Calculated properties

Crystal, Case, Theory, Remark, "TS energy shift, covered minus clean surface, gas-referenced [eV]"
the reaction (CH3)2NNH2* → N(CH3)2* + NH2* on Ru(0001) precovered with 1.9 chd per nm², "1.59 nm² cell, chd: 1,3-cyclohexadiene", RPBE//rev-vdW-DF2, the clean surface's cell may differ in width, 0.65
reaction Ir(EtCp)(cod)* → Ir(EtCp)* + cod* on Ir(111) precovered with 5.6 CO per nm², "1.61 nm² cell, cod: 1,5-cyclooctadiene", RPBE//rev-vdW-DF2, "the barrier may be too high, as the path starts above the reactants' lowest state; DFT didn't follow the whole path; the clean surface's value is doubtful", 1.71
SiH(CH3)3* → Si(CH3)3* + H* on Mo(110) already carrying 2.9 × 10¹⁴ (CH3)3CN/cm², 1.75 nm² cell, optB88-vdW//rev-vdW-DF2, the same calculation in rev-vdW-DF2 missed its lab check on clean surfaces' barriers; the clean surface's value is doubtful; the saddle is mainly another motion than the bond's breaking; the clean surface's cell may differ in width, 0.37
reaction Rh(C2H4)2(Cp)* + O* → Rh(C2H4)2* + cyclo[CH(O)CHCHCHCH]* on Rh(111) precovered with 5.1 O per nm², 1.57 nm² cell, r2SCAN+rVV10//rev-vdW-DF2, "the same calculation in rev-vdW-DF2 missed its lab check on clean surfaces' barriers; only an estimate, as no saddle converged; the slab's lower magnetic state isn't used; the clean surface's cell may differ in width; the clean surface's value is doubtful; it binds differently on the clean surface", 1.52